DFT results

Task: estimate the r²SCAN+rVV10 result for Ta(NtBu)(NMe2)3 adsorbed on hydroxylated α-Al2O3(0001), with 15.3 bridging OH per nm² (coverage 0.73 per nm², intact).
Answer: slab deformation energy 0.30 eV, adsorbate preparation energy 0.96 eV, ΔE$_{int}$ of the deformed adsorbate and slab -2.38 eV and change in nonlocal dispersion energy on adsorption -0.98 eV

Q: What does LAK on r²SCAN geometries give for an O atom (bonded to 2 Ga and 1 Zn at 1.80 to 2.00 Å) in InGaZnO$_{4}$ with an amorphous structure (defect-free, quenched sample 4) (remark: such values missed their lab check; a learned potential made the glass)?
A: The ¹⁷O quadrupolar coupling constant C_Q is 5.43 MHz.

Task: estimate the r²SCAN+rVV10 result for GaMe3 adsorbed on amorphous SiO2 with 2.1 OSiMe3 and 2.1 OH per nm² (coverage 0.69 per nm², intact) (remark: distant slab atoms move, so it may depend on the cell's size; one small patch, and a learned potential made the glass; the surface is metastable, as it has a lower form).
Answer: net Bader charge of the adsorbate -0.03 e and vacuum-level change caused by the adsorbate 0.24 eV

Q: What does HSE06 give for a Rh substitutional on Si (Rh$_\text{Si}$) in 4H-SiC (in its lowest form at each charge) (remark: not checked against measurements)?
A: The defect level E(+1/0) − E$_{v}$, hydrostatic strain with ΔV/V₀ = -1.5% is 1.588 eV, the defect level E(+1/0) − E$_{v}$, hydrostatic strain with ΔV/V₀ = +1.5% is 1.547 eV, the defect level E(+1/0) − E$_{v}$, (001) biaxial strain of -2% is 1.400 eV, the defect level E(+1/0) − E$_{v}$, (001) biaxial strain of +2% is 1.550 eV, the defect level E(+1/0) − E$_{v}$ in the most stable orientation, uniaxially stressed along [100] to -1% strain is 1.483 eV and the defect level E(+1/0) − E$_{v}$ in the most stable orientation, uniaxially stressed along [100] to +1% strain is 1.546 eV.

Task: estimate the DD-PBE0 on r²SCAN geometries result for interstitial Co in organosilicate glass (SiCOH) with a CH3/Si ratio of 2/3 (mean over cells' lowest sites) (remark: not checked against measurements; the glass is a bond-switching model).
Answer: (2+/1+) charge transition level above the VBM 4.48 eV, (1+/0) charge transition level above the VBM 6.05 eV and (0/1-) charge transition level above the VBM 7.88 eV

Q: What does ωB97M-V//ωB97X-D3(BJ) give for the gas-phase dissociative ionization e⁻ + IrCl(CO)3 → IrCl(CO)2⁺ + CO + 2 e⁻ (remark: not checked against measurements)?
A: The thermochemical threshold at 0 K is 10.72 eV.

Task: estimate the scalar-relativistic r²SCAN result for an isolated pair of neutral S and Te atoms (lowest electronic state found, classical scattering by the repulsive part of the potential, by centre-of-mass energy) (remark: not checked against measurements).
Answer: σ$_{m}$ at 100 eV 4.45 Å², σ$_{m}$ at 300 eV 2.63 Å² and σ$_{m}$ at 1000 eV 1.35 Å²

Q: What does r²SCAN+rVV10 give for a free-standing rock-salt (Fm-3m) MgO(110) slab with 10 cation layers (2×2 cell, with 5 H2O taken up on each face per 50 Å² cell) (remark: not checked against measurements)?
A: The d_1,2 (cation layers numbered from the surface, mean of both surfaces) is 1.552 Å, the d_2,3 (cation layers numbered from the surface, mean of both surfaces) is 1.453 Å, the d_3,4 (cation layers numbered from the surface, mean of both surfaces) is 1.492 Å, the d_4,5 (cation layers numbered from the surface, mean of both surfaces) is 1.476 Å and the d_5,6 (cation layers numbered from the surface, mean of both surfaces) is 1.485 Å.

Task: estimate the HSE06 on r²SCAN+rVV10 geometries result for Y-doped monoclinic ZrO$_{2}$ (P21/c) with Y on 6.25% of cation sites and charge-compensating vacancies on 1.56% of O sites (clamped to the polar phase's (001) plane at +2% biaxial strain, in its own lowest orientation, one quasi-random Zr30Y2O63 cell) (remark: not checked against measurements).
Answer: total energy difference with respect to the Pca2_1 ferroelectric film -91.9 meV per formula unit

Q: What does HSE06 give for interstitial Ta in diamond cubic Si [Fd-3m] (net spin 2 μB at charge +1 and 1 μB at charge 0) (remark: the spin is unsure; such values missed their lab check)?
A: The reorganisation energy λ for q = +1, starting at the q = 0 equilibrium geometry is 0.08 eV, the Huang–Rhys factor S for relaxation in charge state +1 from the geometry of charge state 0 is 3.5, the effective mode energy in charge state +1, one-dimensional +1/0 configuration coordinate is 24 meV, the reorganisation energy λ for q = 0, starting at the q = +1 equilibrium geometry is 0.08 eV, the Huang–Rhys factor S for relaxation in charge state 0 from the geometry of charge state +1 is 3.4 and the effective mode energy in charge state 0, one-dimensional +1/0 configuration coordinate is 24 meV.

Q: What does B2GP-PLYP-D3(BJ)//ωB97X-D3(BJ) give for dissociative electron capture by gaseous SOCl$_{2}$ to give SCl$_{2}$⁻ and atomic oxygen (remark: not checked against measurements)?
A: The thermochemical threshold at 0 K is 2.23 eV.

Task: estimate the B2GP-PLYP-D3(BJ)//ωB97X-D3(BJ) result for the gas-phase dissociative ionization e⁻ + TiCpF3 → TiCpF2⁺ + F + 2 e⁻ (remark: not checked against measurements).
Answer: thermochemical threshold at 0 K 13.00 eV

Q: What does r²SCAN+rVV10 give for the band of the bend of NH bonded to two Si (mixed with the antisymmetric Si-N stretch of NH bonded to two Si; the higher in wavenumber of 2 such; one mode per cell) at the reacting site after the step N-H* + MoCl5 → N-MoCl4* + HCl on β-Si3N4(0001) with 6.0 NH2 and 6.0 NH per nm² (1.5 nm² cell) (remark: such values missed their lab check in r2SCAN+rVV10; the product may have lower forms)?
A: The vibrational frequency in the harmonic approximation is 1180 cm⁻¹ and the ω$_{harm}$ (D in place of H) is 1050 cm⁻¹.

Task: estimate the DD-PBE0 result for amorphous indium gallium oxide (In:Ga = 1:5 in atomic ratio) with interstitial chlorine (at a site where it rests at charge -1 as a chloride ion, with Cl bonded to Ga at 2.33 Å, Ga at 2.67 Å, Fermi level at the conduction band minimum, against ½Cl2) (remark: a learned potential made the glass; not checked against measurements; one site in one model).
Answer: charged-state formation energy (q = -1) -1.63 eV

Q: What does LAK on r²SCAN geometries give for an O atom (bonded to 3 In and 1 Ga; 3.56 Å from the defect) at interstitial H (charge -1; as a hydroxyl; nearest metals In at 2.7 Å, In at 2.7 Å, In at 2.7 Å, In at 2.8 Å and In at 2.9 Å) in amorphous indium gallium oxide with an atomic In:Ga ratio of 3:1 (remark: such values missed their lab check; a learned potential made the glass; it may ionize in a larger cell; metals trap two of the electrons, and in HSE06 such forms are almost never as stable as charge +1)?
A: The ¹⁷O quadrupolar coupling constant C_Q is 3.09 MHz.

Task: estimate the transition-state theory with Eckart tunneling on ωB97M-V//ωB97X-D3(BJ) result for the gas-phase reaction Al(CH3CH(CH3)O)(CH3)2 + SiH(OSiH3)3 → AlH(CH3CH(CH3)O)(CH3) + Si(CH3)(OSiH3)3 (second reactant: a molecular model of a hydride; surface modeled: silica) (remark: not checked against measurements).
Answer: log10 k at 100 °C (high-pressure limit, k in cm³ molecule⁻¹ s⁻¹) -30.7, log10 k at 200 °C (high-pressure limit, k in cm³ molecule⁻¹ s⁻¹) -27.9, log10 k at 300 °C (high-pressure limit, k in cm³ molecule⁻¹ s⁻¹) -26.0 and log10 k at 400 °C (high-pressure limit, k in cm³ molecule⁻¹ s⁻¹) -24.7

Task: estimate the r²SCAN + T-matrix and Boltzmann transport result for the Fe interstitial (Fe$_\text{i}$) in α-Ga$_{2}$O$_{3}$ [R-3c] (charge +2, 4 unpaired electrons, no free-carrier scattering, 1e20 defects/cm³, averaged over directions) (remark: this method missed its lab check on dopants that give free carriers; the defect's scattering is probably a little low; leaves out scattering by the defect's spin or reorientation).
Answer: lattice thermal conductivity κ$_{L}$ at 200 K 18.7 W/mK, lattice thermal conductivity κ$_{L}$ at 400 K 9.59 W/mK and lattice thermal conductivity κ$_{L}$ at 600 K 6.64 W/mK

Task: estimate the r2SCAN result for the (111) generalized stacking fault at the midpoint of the 1/6[11-2] shear in an fcc Ir$_{0.25}$Rh$_{0.75}$ random solid solution (without segregation) (remark: not checked against measurements).
Answer: generalized stacking fault energy 544 mJ/m²

Q: What does r²SCAN on r²SCAN+rVV10 geometries give for a C atom (in C2H5Zn; bonded to 3 H and C) of reacted ZnEt2 (split into C2H5Zn (on W) and C2H5 (on W)) on bare W(110) slab (coverage 0.88 per nm²) (remark: other products may be lower)?
A: The Bader charge on C in the ground state is 0.01 e.

Q: What does transition-state theory on r²SCAN+rVV10 give for the reaction HfCl4 → HfCl3* + Cl* at a full inhibitor layer of iodoethane (bound by EtI → C2H4* + I* + ½ H2; 2.5 per nm²), less one molecule per cell, on bare Ru(0001) (1.57 nm² cell, gas at 10 Pa) (remark: not checked against measurements; from a constrained structure, not a true saddle; with estimated vibrations)?
A: The Arrhenius E$_{a}$ of the reaction from the adsorbed state at 250 °C is 0.59 eV, the base-10 logarithm of the Arrhenius A factor for reaction from the adsorbed precursor state in s⁻¹ at 250 °C is 13.1, the log k (base 10, k in s⁻¹) for the surface reaction from the adsorbed state at 250 °C is 7.5, the log10 of the back-reaction rate constant in s⁻¹ at 250 °C is 7.9 and the log10 of the forward rate per site in s⁻¹ at 250 °C, ignoring the reverse reaction is 4.1.

Task: estimate the r²SCAN+rVV10 result for the reaction Si(OH)(OtBu)3 → Si(OH)(OtBu)2* + OtBu* (Si(OH)(OtBu)3 = tris(tert-butoxy)(hydroxy)silane) on bare Mo(110) (1.12 nm² cell) (remark: crowded by its periodic images).
Answer: Bader charge on the reacting Si atom in the transition state 2.17 e and Bader charge on the reacting O atom in the transition state -1.25 e

Task: estimate the PBEsol result for Al–Ce co-doped polar o-phase ZrO$_{2}$ (Pca2_1) with Al on 6.25% and Ce on 3.12% of cation sites, compensated by vacancies on 1.56% of O sites (stress-free, one quasi-random Zr29Al2CeO63 cell, lowest unconstrained path found for polarization reversal in 32 formula units) (remark: not checked against measurements).
Answer: polarisation switching barrier 16.2 meV per formula unit

Q: What does LAK on r²SCAN geometries give for In$_{2}$O$_{3}$:La (Ia-3, 6.25% of In sites, [La] = 1.9×10²¹ cm⁻³) (periodic array of neutral dopants, site beside 6 O, at the undoped r2SCAN lattice, site symmetry 2, no spin-orbit coupling) (remark: not checked against measurements; another form is close in energy, and other methods may prefer it)?
A: The ΔE on doping of the lowest split VBM level is -0.142 eV, the spectral weight in the lowest-energy level arising from valence band edge splitting is 20 %, the doping-induced shift of the second-lowest VBM-derived level is -0.055 eV, the spectral weight w of the second-lowest-lying state split from the VB edge is 40 %, the shift on doping of the third-lowest level into which the valence band edge splits is 0.011 eV and the spectral weight of the third-lowest level into which the valence band edge splits is 32 %.

Q: What does HSE06-D3(BJ)//r²SCAN+rVV10 give for the reaction O-H* + Hf(NMe2)4 → O-Hf(NMe2)3* + HNMe2 (Hf(NMe2)4 = tetrakis(dimethylamido)hafnium) at a full inhibitor layer of bis(dimethylamino)dimethylsilane (bound by SiMe2(NMe2)2 + H* → SiC4H12N* + C2H7N; 1.4 per nm²) on Cu$_{2}$O(100) with 5.6 bridging OH/nm² (model of native copper oxide) (1.43 nm² cell) (remark: not checked against measurements)?
A: The ΔE$_{rxn}$ (separated reactants → adsorbed products) is -1.53 eV and the E(separated products) − E(separated reactants) is -1.12 eV.

Task: estimate the transition-state theory on RPBE with r²SCAN+rVV10's prefactor result for a single Mo adatom on Cu(111) with Au in a quarter of its top layer (remark: not checked against measurements; the saddle is unconfirmed; the added element's arrangement is assumed; only a scale, as the barrier is under 3 kT).
Answer: jump rate per path along the easiest diffusion direction at 400 °C 1.1e+11 s⁻¹

Q: What does r²SCAN on r²SCAN+rVV10 geometries give for a Ge atom (bonded to 4 F) of gaseous germanium tetrafluoride (GeF4) (isolated molecule)?
A: The Bader charge on Ge in the ground state is 2.69 e and the net Bader charge of the core-ionized germanium atom, core-hole charge included is 3.09 e.

Q: What does ωB97X-D3(BJ) give for gaseous BHBr2⁻ (doublet, anion of: dibromoborane)?
A: The Hirshfeld charge of the boron atom is -0.23 e, the Hirshfeld charge of the hydrogen atom is -0.12 e, the per-atom Br Hirshfeld charge is -0.33 e, the B Hirshfeld spin population is 0.71, the H Hirshfeld spin population is 0.06 and the spin population (Hirshfeld) of each bromine atom is 0.12.

Q: What does r²SCAN on r²SCAN+rVV10 geometries give for a free-standing (001)-oriented anatase TiO$_{2}$ film (I41/amd, 6 cation layers thick) (bare) (remark: not checked against measurements)?
A: The specific surface energy (mean of both faces) is 1.18 J m⁻² and the size of the vacuum-level shift from one face to the other is 0.00 eV.

Task: estimate the B3LYP-D4/C-PCM with no outer waters result for aqueous [Ti(C3H6NO2)(OH)3(H2O)] (distorted octahedral, singlet, ligand bound by 1 amine N and 1 carboxyl O; ligand, in any protonation state: L-alaninate).
Answer: Ti–O(carboxyl) bond length 2.022 Å, bond distance between the titanium centre and the ligand's amine N atom 2.233 Å, min. bond length (Ti-OH) 1.836 Å, maximum Ti–OH bond distance 1.853 Å and titanium–water bond length 2.302 Å

Task: estimate the harmonic transition-state theory on rev-vdW-DF2 result for the reaction Sc(CH3NC(CH3)NCH2)* → Sc* + CH3NC(CH3)NCH2* on Al/Sc-terminated Al3Sc(111) precovered with 12.1 N per nm² (1.16 nm² cell) (remark: this method missed its lab check on clean surfaces' barriers; the surface itself rearranges; the layer rearranges into a higher form than its reference, and a lower one may exist; the layer has a lower arrangement that the search missed; counts from the reactant's rearranged layer; the top may be too high, as its layer is in a higher form than the reactant's; may include a further rebuilding of the surface; only an estimate, as no saddle converged).
Answer: lg(k$_{rev}$/s⁻¹) at 300 °C, site-normalised, unit coverages -3.4

Task: estimate the r²SCAN+rVV10 result for a tetragonal P42/nmc HfO$_{2}$ (100) film sandwiched between W(110) electrodes under short-circuit conditions (8 cation planes thick, clamped to the polar phase's lattice, pseudocubic indices, fourfold axis in the plane along the polar phase's long axis, bcc W strained to fit the film, abrupt single-domain model) (remark: not checked against measurements).
Answer: out-of-plane polarization P$_{z}$ of the film's central structure, evaluated at zero field with cubic fluorite as the reference 0.1 μC/cm², electric flux density at the center of the film 0.0 μC/cm² and out-of-plane strain ε$_{zz}$ in the middle of the film (vs. bulk at the same in-plane lattice constants) 0.1 %

Task: estimate the PBE0-D3(BJ)//ωB97X-D3(BJ) result for the protonolysis reaction Zn(C$_{2}$H$_{5}$)$_{2}$ + HN(CH$_{3}$)$_{2}$ → Zn(N(CH$_{3}$)$_{2}$)(C$_{2}$H$_{5}$) + C$_{2}$H$_{6}$ in the gas phase.
Answer: heat of reaction ΔH at 298 K -40.7 kJ/mol